Simulation summary

| compound | symmetry | system | theory | remark | result |
|---|---|---|---|---|---|
| ordered Hf0.5Zr0.5O2 | Pc | yttrium–magnesium complex (YZr–MgHf), ordered alloy | DFT (r2SCAN) | the host may rearrange around Mg_Hf–Y_Zr(0) | (0/-) CTL above the VBM 0.50 eV |
| In-Bi compound In2Bi | P6_3/mmc | (0001) slab, terminated by InBi over In | r²SCAN+rVV10 | - | work function φ 4.25 eV |
| GaPoBr | P2_1/c | gallium-site vacancy (VGa) | r²SCAN+rVV10 with HSE06 band edges | - | (3+/+) CTL above the VBM 0.05 eV; (3+/+) CTL below the CBM 2.14 eV; (+/0) CTL above the VBM 0.85 eV; (+/0) CTL below the CBM 1.35 eV; (0/-) CTL above the VBM 1.07 eV; (0/-) CTL below the CBM 1.12 eV |
| Ba-Mg-Ag compound BaMg5Ag2 | Immm | (011) slab, terminated by Mg over Ag | DFT (r2SCAN) | - | work function φ 3.49 eV |
| Cd2SnSiAs4 | I-4 | cadmium-site vacancy (VCd), Wyckoff 2c, x = 0, y = 0.5, z = 0.25 | r²SCAN+rVV10 with HSE06 band edges | further charges may be stable | emission bandwidth at 300 K for electron capture by a center of charge +2 0.29 eV |
| Tb-Ga compound TbGa | Cmcm | (010) slab, terminated by Tb over Ga | DFT (r2SCAN) | - | directionally averaged tensile surface stress 1.0 N/m |
| Sr2YTaO6 | P21/c | (001) surface, ending in 2 O over YTa, from the bulk band edges | hybrid DFT (HSE06) | - | electron affinity χ 1.10 eV |
| Y3Pt2Si2 | Cmcm | (021) surface, ending in Pt over Y and, on the other side, ending in Y over YSi | DFT (r2SCAN) | - | averaged surface energy E_surf 1.42 J/m^2; directionally averaged mean tensile surface stress f 1.1 N/m |